First-principles data

r2SCAN molecular dynamics gives the recoil ejection of HfCl2 from the surface of reconstruction of clean monoclinic HfO2(001) in which 2 Cl were then put in place of O at 5.7 per nm² (kick along the outward normal to the group HfCl2 as a whole, which has 1 Hf-O and 2 Hf-Cl bonds to the surface and whose Hf lies 1.98 Å below the highest atom, 1.06 nm² cell at 0 K, one trajectory after a recoil of 3.963 eV) (remark: may be off, as the trajectory didn't conserve energy well) a change in potential energy ΔU at t = 596.02 fs of 3.12 eV, a change in potential energy ΔU at t = 749.02 fs of 3.25 eV and a change in potential energy ΔU at t = 887.02 fs of 3.30 eV.